TaB2(10-12)/K2PtCl6(100) stack
functional: r2SCAN+rVV10 with HSE06 band edges
remark: this method failed a lab check: a barrier's change between two metals on one substrate
ΦBn: 0.219 eV
ΦBp: 2.71 eV

YPO4(110) deposited on YVO4(110), coincidence cell 2
functional: r2SCAN+rVV10
ideal work of separation: 2.43 J/m²
d_min (film–substrate): 2.25 angstrom
interfacial dipole shift: 0.165 eV

AlN/In0.125Al0.875N on AlN(0001)
functional: HSE06 + spin-orbit coupling
Ec(In0.125Al0.875N) - Ec(AlN): -0.892 eV
calculated Eg(AlN): 5.64 eV
calculated Eg(In0.125Al0.875N): 4.46 eV

LuRh2(111)/CaAl4O7(100) stack
functional: r2SCAN+rVV10 with HSE06 band edges
remark: this method failed a lab check: a barrier's change between two metals on one substrate
ΦBn: 1.44 eV
ΦBp: 4.44 eV

InSe(0001) [P-6m2] deposited on CdCl2(0001), coincidence cell 2
functional: r2SCAN+rVV10 with HSE06 band edges
Ev(InSe) - Ev(CdCl2): 3.25 eV
Ec(InSe) - Ec(CdCl2): -0.510 eV

P42/mnm MgF2(101) on P42/mnm SnO2(100), fit 3
functional: r2SCAN+rVV10
ideal work of separation: 1.46 J/m²
d_min (film–substrate): 1.99 angstrom
interfacial dipole shift: -1.14 eV

cubic ZnS(110) deposited on Ba4Sb2O(001), coincidence cell 2
functional: r2SCAN+rVV10 with HSE06 band edges
Ev(ZnS) - Ev(Ba4Sb2O): -1.89 eV
Ec(ZnS) - Ec(Ba4Sb2O): 0.560 eV

Ni(001)/YTaO4(−111)
functional: r2SCAN+rVV10 with HSE06 band edges
ΦBn: 1.90 eV